compound & case & method & remark & result \\
\hline
gaseous SnMe(NMe2)3 & name: tris(dimethylamido)(methyl)tin & ωB97M-V//ωB97X-D3(BJ) & not checked against measurements & vertical ionisation energy (VIE) 7.52 eV; adiabatic ionisation energy 7.02 eV; AEA 0.04 eV; anion vertical detachment energy 1.58 eV \\
gaseous BCl2(NMe2) & name: dichloro(dimethylamino)borane & ωB97M-V//ωB97X-D3(BJ) & - & vertical ionisation energy (VIE) 9.58 eV \\
gaseous ScCl3(SMe2) & name: trichloro(dimethyl sulfide)scandium & r2SCAN-D4//ωB97X-D3(BJ) & not checked against measurements & vertical ionisation energy (VIE) 9.92 eV; adiabatic ionisation energy 9.24 eV; vertical electron affinity EA_v 0.36 eV; AEA 0.83 eV; anion vertical detachment energy 1.36 eV \\
gaseous SnHEt & name: ethylhydridotin & CCSD(T)//ωB97X-D3(BJ) & not checked against measurements & vertical ionisation energy (VIE) 8.29 eV; adiabatic ionisation energy 7.95 eV; vertical electron affinity EA_v 0.92 eV; AEA 1.00 eV; anion vertical detachment energy 1.00 eV \\
gaseous Si(NH2)3 & name: triamidosilicon & r2SCAN-D4//ωB97X-D3(BJ) & not checked against measurements & vertical ionisation energy (VIE) 6.73 eV; adiabatic ionisation energy 5.46 eV; vertical electron affinity EA_v 0.01 eV; AEA 0.55 eV; anion vertical detachment energy 1.24 eV \\
gaseous AlH2(SMe) & name: dihydrido(methanethiolato)aluminium & B2GP-PLYP-D3(BJ)//ωB97X-D3(BJ) & not checked against measurements & vertical ionisation energy (VIE) 9.40 eV; adiabatic ionisation energy 8.96 eV; AEA 0.32 eV; anion vertical detachment energy 1.15 eV \\
gaseous HfCl4(SMe2) & name: tetrachloro(dimethyl sulfide)hafnium & B2GP-PLYP-D3(BJ)//ωB97X-D3(BJ) & not checked against measurements & vertical ionisation energy (VIE) 10.01 eV; adiabatic ionisation energy 9.06 eV; vertical electron affinity EA_v 0.32 eV; AEA 0.73 eV; anion vertical detachment energy 1.45 eV \\
gaseous AgCl(N2) & name: chloro(dinitrogen)silver & r2SCAN-D4//ωB97X-D3(BJ) & not checked against measurements & vertical ionisation energy (VIE) 9.80 eV; adiabatic ionisation energy 9.81 eV; EA (adiabatic, anion made up of loosely associated fragments) 1.04 eV; vertical detachment energy of the anion (weakly bound fragments) 1.84 eV \\
gaseous Zr(NH2)(NMe2) & name: amido(dimethylamido)zirconium & CCSD(T)//ωB97X-D3(BJ) & not checked against measurements; a ground state's spin is unsure; not a one-electron transition, so may not be a spectrum's first strong band & vertical ionisation energy (VIE) 6.01 eV \\
gaseous RhMeCl2 & name: dichloro(methyl)rhodium & B2GP-PLYP-D3(BJ)//ωB97X-D3(BJ) & not checked against measurements; a ground state's spin is unsure & vertical ionisation energy (VIE) 9.47 eV; adiabatic ionisation energy 9.24 eV; vertical electron affinity EA_v 3.24 eV; AEA 3.38 eV \\
gaseous PtMe & name: methylplatinum & CCSD(T)//ωB97X-D3(BJ) & not checked against measurements & vertical ionisation energy (VIE) 8.92 eV \\
gaseous CrOF3 & name: trifluorooxochromium & B2GP-PLYP-D3(BJ)//ωB97X-D3(BJ) & not checked against measurements; the double hybrid and the other functionals disagree; spin-contaminated & vertical ionisation energy (VIE) 8.71 eV; adiabatic ionisation energy 8.67 eV; vertical electron affinity EA_v 4.13 eV; AEA 4.84 eV \\
gaseous BBr3(NCMe) & name: (acetonitrile)tribromoboron & CCSD(T)//ωB97X-D3(BJ) & not checked against measurements & vertical ionisation energy (VIE) 9.33 eV; adiabatic ionisation energy 8.94 eV; vertical electron affinity EA_v 0.29 eV; AEA 1.45 eV; anion vertical detachment energy 2.98 eV \\
gaseous MnH(CO)3 & name: tricarbonylhydridomanganese & ωB97M-V//ωB97X-D3(BJ) & not checked against measurements; a ground state's spin is unsure & vertical ionisation energy (VIE) 7.40 eV; adiabatic ionisation energy 6.72 eV \\
gaseous TeO2F & name: fluorodioxotellurium & r2SCAN-D4//ωB97X-D3(BJ) & not checked against measurements & vertical ionisation energy (VIE) 11.04 eV; adiabatic ionization energy (rearranged cation) 9.99 eV; vertical electron affinity EA_v 3.84 eV; anion vertical detachment energy 4.15 eV \\
gaseous Al(PH3) & name: (phosphine)aluminium & r2SCAN-D4//ωB97X-D3(BJ) & not checked against measurements & vertical ionisation energy (VIE) 5.83 eV; adiabatic ionisation energy 5.67 eV; vertical electron affinity EA_v 0.48 eV; AEA 0.68 eV; anion vertical detachment energy 0.77 eV \\
gaseous LaMe2(OH) & name: hydroxodimethyllanthanum & PBE0-D3(BJ)//ωB97X-D3(BJ) & not checked against measurements & vertical ionisation energy (VIE) 7.75 eV; adiabatic ionisation energy 7.06 eV; vertical electron affinity EA_v 0.57 eV; AEA 0.61 eV; anion vertical detachment energy 0.69 eV \\
gaseous NbFCl2 & name: dichlorofluoroniobium & B2GP-PLYP-D3(BJ)//ωB97X-D3(BJ) & not checked against measurements & vertical ionisation energy (VIE) 8.32 eV; adiabatic ionisation energy 8.12 eV; vertical electron affinity EA_v 1.26 eV; AEA 1.66 eV; anion vertical detachment energy 2.08 eV \\
gaseous BaMe & name: methylbarium & B2GP-PLYP-D3(BJ)//ωB97X-D3(BJ) & not checked against measurements & vertical ionisation energy (VIE) 4.68 eV; adiabatic ionisation energy 4.67 eV; vertical electron affinity EA_v 0.71 eV; AEA 0.74 eV; anion vertical detachment energy 0.73 eV \\
gaseous W(NtBu)2(NMe2) & name: bis(tert-butylimido)(dimethylamido)tungsten & ωB97M-V//ωB97X-D3(BJ) & not checked against measurements & vertical ionisation energy (VIE) 7.18 eV; adiabatic ionisation energy 6.64 eV; vertical electron affinity EA_v 1.06 eV; AEA 1.27 eV; anion vertical detachment energy 1.31 eV \\
gaseous Fe(acac) & name: (acetylacetonato)iron & r2SCAN-D4//ωB97X-D3(BJ) & not checked against measurements; a ground state's spin is unsure & vertical ionisation energy (VIE) 6.56 eV; adiabatic ionisation energy 6.19 eV; AEA 0.72 eV \\
gaseous MoCp(OH) & name: (cyclopentadienyl)(hydroxo)molybdenum & r2SCAN-D4//ωB97X-D3(BJ) & not checked against measurements & vertical ionisation energy (VIE) 6.21 eV; adiabatic ionisation energy 6.05 eV; vertical electron affinity EA_v 0.21 eV; AEA 0.26 eV; anion vertical detachment energy 0.25 eV \\
gaseous iPrOH & name: isopropanol & B2GP-PLYP-D3(BJ)//ωB97X-D3(BJ) & - & vertical ionisation energy (VIE) 10.53 eV; adiabatic ionisation energy 9.87 eV \\
gaseous SnCl2(NCMe) & name: (acetonitrile)dichlorotin & ωB97M-V//ωB97X-D3(BJ) & not checked against measurements & vertical ionisation energy (VIE) 9.53 eV; adiabatic ionisation energy 8.50 eV; vertical electron affinity EA_v 0.38 eV; EA (adiabatic, anion made up of loosely associated fragments) 1.49 eV; vertical detachment energy of the anion (weakly bound fragments) 2.22 eV \\